crystal & system & theory & remark & result \\
\hline
otherwise H-covered Ge(001) with a (2×1) reconstruction & reaction Si2H5* + H* → SiH2* + SiH4(g) (elimination from an adsorbed fragment; the group's SiH3 leaves with the other site's H, and its Si atom bonds to that site) at the two atoms of one dimer (Ge-Si2H5 and Ge-H), A = 2.56 nm² per surface cell & HSE06-D3(BJ)//r²SCAN+rVV10 with a CCSD(T) cluster correction & not checked against measurements & E_rxn to fully separated products 1.22 eV; ΔE(ads. products), pre-desorption reaction energy 0.91 eV; desorption energy of the gas-phase product 0.31 eV \\
reaction Hf(NH3)(Cp)* → Hf(NH2)(Cp)* + H* on Hf/N-terminated HfN(100) & - & r²SCAN+rVV10//rev-vdW-DF2 & this method puts whole depositions too far uphill & reaction energy E_rxn, non-interacting separate adsorbates -2.27 eV \\
SiH2SiH2* dissociation to 2 SiH2* on the Si termination of Mo3Si(110), precovered with 17.7 F per nm² & in-plane cell area 1.35 nm² & rev-vdW-DF2 & not checked against measurements; the surface itself rearranges; only a state on top of the layer, and a chemisorbed one may have been missed; the layer rearranges into a higher form than its reference, and a lower one may exist; an adsorbed state may be short-lived & reaction energy E_rxn, non-interacting separate adsorbates 0.99 eV \\
reaction SiH2I2* → SiH2I* + I* on Si-terminated IrSi(011) (axes b < a < c) precovered with 2.5 CH2CHCH2 per nm² & in-plane cell area 1.57 nm² & RPBE//rev-vdW-DF2 & not checked against measurements; it may split as it lands & reaction energy E_rxn, non-interacting separate adsorbates -0.81 eV \\
amorphous Si3N4 substrate covered with NH2 at 4.3 per nm² and NH at 4.3 per nm² & etch step (*N)3Si(NH2) + HF(g) → (*N)3SiF + NH3(g) (HF replacing NH2, with a neighbouring group of the surface as the proton's relay), at the Si atom initially coordinated to four N atoms at 1.72, 1.75, 1.77 and 1.77 Å, breaking the 1.72 Å bond, 1.16 nm² supercell & r²SCAN+rVV10 & not checked against measurements; its edge-sharing tetrahedra may be unusually reactive; one patch of a glass that a learned potential made; one site of one small amorphous model; the surface is metastable, as it has a lower form & reaction energy ΔEr (free reactants → free products) -1.06 eV; final-state energy relative to the separated reactants (products still adsorbed) -1.30 eV; desorption energy E_des of the volatile product 0.24 eV \\
the reaction HCOOH* → CHOH* + O* on Ir(100) & - & optB88-vdW//rev-vdW-DF2 & not checked against measurements & reaction energy E_rxn, non-interacting separate adsorbates -0.13 eV \\
Nb2O5 glass & reaction Nb-O + HBr → Nb-Br + H-O of one molecule with one Nb-O bond, single site chosen for a low-energy product: bond length 2.15 Å, Nb under attack bound to 6 O, departing O bound to 3 Nb with angles of 100° and 103° to that bond & PBE0-D3(BJ) on r²SCAN+rVV10 geometries & the same calculation in r2SCAN+rVV10 missed its lab check on reaction energies; a learned potential made the glass; other bonds change too; the search is unsure in glasses with a metal; the molecule splits at another bond first; the attacked bond doesn't fully break & product-state energy with the free molecule plus empty glass as the zero of energy (negative = more stable) -0.87 eV \\
H loss from CH3CCHC* to give CH2CCHC* and H* on the Si-terminated (210) facet of HfSi (axis convention b < c < a) & - & rev-vdW-DF2 & not checked against measurements & reaction energy E_rxn, non-interacting separate adsorbates 0.37 eV \\
mono-H-terminated Si(111), one H per top-layer Si & etch step (*Si)SiBr3 + Br(g) → *Si• + SiBr4(g) (Br• breaking the last Si-Si back bond; once the site has reacted with 2 HBr), surface area of 1.15 nm² per cell & rev-vdW-DF2//r²SCAN+rVV10 & not checked against measurements; its electronic state is in doubt; the path was followed in a higher electronic state; without the halogen atom's spin-orbit coupling & E(adsorbed products) − E(separated reactants) -2.39 eV \\
diamond(100)-(2×1) surface whose dimer atoms each carry one H & etch step (*C)2(*CH)CH + F(g) → (*C)2(*CH)C• + HF(g) (F• taking H), surface area of 1.01 nm² per cell & HSE06-D3(BJ)//r²SCAN+rVV10 & not checked against measurements & reaction energy ΔE = E(separated products) − E(separated reactants) -1.30 eV \\
reaction Ni(Me-amd)2* → Ni(CH3NC(CH3)NCH2)(Me-amd)* + H* on Ni/Si-terminated NiSi(010) (axes b < a < c) & Me-amd: N,N'-dimethylacetamidinate & rev-vdW-DF2 & this method puts whole depositions too far uphill; the surface itself rearranges & reaction energy E_rxn, non-interacting separate adsorbates -0.35 eV \\
reaction CCHCHCHC* → CHCHCHC* + C* on Mo/Si-terminated tetragonal MoSi2(110) & - & r²SCAN+rVV10//rev-vdW-DF2 & not checked against measurements & reaction energy E_rxn, non-interacting separate adsorbates -0.10 eV \\